Calculated properties

Task: estimate the r2SCAN result for D019 Fe₃Ga (remark: has imaginary modes; without LO-TO splitting).
Answer: highest Γ-point phonon frequency 305 cm-1

Task: estimate the r2SCAN+rVV10 result for ordered SnSe₀.₅S₀.₅ (Pmn2₁) (remark: without LO-TO splitting).
Answer: highest Γ-point phonon frequency 263 cm-1

Q: What does r2SCAN+rVV10 give for C10H6Cl6N2Zn (P-4b2) (remark: without LO-TO splitting)?
A: The highest Γ-point phonon frequency is 3205 cm-1.

Task: estimate the r2SCAN result for Cd3ZnO4 (Pmn21) (remark: without LO-TO splitting).
Answer: highest Γ-point phonon frequency 513 cm-1

Task: estimate the r2SCAN result for Ba₂InPaO₆ (Fm3̄m) (remark: has imaginary modes; without LO-TO splitting).
Answer: highest Γ-point phonon frequency 768 cm-1

Q: What does r2SCAN+rVV10 give for Ba4SnTe5 (I4) (remark: without LO-TO splitting)?
A: The highest Γ-point phonon frequency is 119 cm-1.

Q: What does r2SCAN give for AgGaGeO₄ (I4̄) (remark: without LO-TO splitting)?
A: The highest Γ-point phonon frequency is 847 cm-1.

Task: estimate the r2SCAN result for BaPdAs2 (Cmcm) (remark: has imaginary modes; without LO-TO splitting).
Answer: highest Γ-point phonon frequency 191 cm-1

Q: What does r2SCAN+rVV10 give for Y₂MgSe₄ (Fd3̄m) (remark: without LO-TO splitting)?
A: The highest Γ-point phonon frequency is 257 cm-1.

Q: What does r2SCAN give for BaSiH₆ (R3̄m) (remark: has imaginary modes; without LO-TO splitting)?
A: The highest Γ-point phonon frequency is 1909 cm-1.

Task: estimate the r2SCAN+rVV10 result for Ag₂MnP₂S₆ (C2/c) (remark: without LO-TO splitting).
Answer: highest Γ-point phonon frequency 554 cm-1

Q: What does r2SCAN+rVV10 give for SmBr₃ (Cmcm) (remark: without LO-TO splitting)?
A: The highest Γ-point phonon frequency is 177 cm-1.